Simulation summary

We ran r2SCAN on Y₅Ir₄In (P4/mmm, tetragonal) and found that its states at the Fermi level is 0.36 per eV per atom.
When BiCuIrO₅ (P1̄, triclinic) is calculated with r²SCAN+U, the states at the Fermi level is 0.27 per eV per atom.
When Sr₂AgHg (Amm2, orthorhombic) is calculated with r2SCAN, the states at the Fermi level is 0.65 per eV per atom.
We ran r2SCAN on SrPtZnGa (R3m, rhombohedral) and found that its states at the Fermi level is 0.39 per eV per atom.
We ran r²SCAN+rVV10 on SiSe₂F₅ (C2/m, monoclinic) and found that its states at the Fermi level is 0.11 per eV per atom.
We ran r2SCAN on CaRu2B2 (C2/c) and found that its states at the Fermi level is 0.41 per eV per atom.
We ran r2SCAN on BaRhSiN (P4/nmm, tetragonal) and found that its states at the Fermi level is 0.083 per eV per atom.
When CaAuSi₂ (P2₁/m, monoclinic) is calculated with r2SCAN, the states at the Fermi level is 0.21 per eV per atom.
When Zr₃PdS (Cmcm, orthorhombic) is calculated with r2SCAN, the states at the Fermi level is 0.72 per eV per atom.
When PtAg₂Au₆ (C2/m, monoclinic) is calculated with r2SCAN, the states at the Fermi level is 0.28 per eV per atom.
When Ti2Mn2IrPtAl2 (P-4m2) is calculated with r2SCAN, the states at the Fermi level is 0.38 per eV per atom.
When YSc₅Zn₆ (Immm, orthorhombic) is calculated with r2SCAN, the states at the Fermi level is 0.77 per eV per atom.
We ran r2SCAN on Zr₃Pd₂PtGa₃ (P6̄, hexagonal) and found that its states at the Fermi level is 0.40 per eV per atom.
When La2YSnC (P4/mmm) is calculated with r2SCAN, the states at the Fermi level is 0.49 per eV per atom.
When YZrPt (Pnma) is calculated with r2SCAN, the states at the Fermi level is 0.78 per eV per atom.
We ran r²SCAN+U+rVV10 on Ag₅CuCl₈ (I4̄, tetragonal) and found that its states at the Fermi level is 0.51 per eV per atom.
We ran r2SCAN on Mg₃PtAu₂Ga₃ (P6̄2m, hexagonal) and found that its states at the Fermi level is 0.36 per eV per atom.
We ran r2SCAN on La₂InSn₈ (P4/mmm, tetragonal) and found that its states at the Fermi level is 0.52 per eV per atom.
We ran r2SCAN on VMoIr6 (P-6m2) and found that its states at the Fermi level is 0.50 per eV per atom.
We ran r2SCAN on titanium diantimonide (C2/m, monoclinic) and found that its states at the Fermi level is 0.73 per eV per atom.
When TiTa₄Nb₅ (P4/mmm, tetragonal) is calculated with r2SCAN, the states at the Fermi level is 1.33 per eV per atom.
When NbMn₂ (Fd3̄m, cubic) is calculated with r2SCAN, the states at the Fermi level is 1.12 per eV per atom.
When YV2Pd9 (P4/mmm) is calculated with r2SCAN, the states at the Fermi level is 0.49 per eV per atom.
We ran r2SCAN on TbGa₆ (P4/nbm, tetragonal) and found that its states at the Fermi level is 0.13 per eV per atom.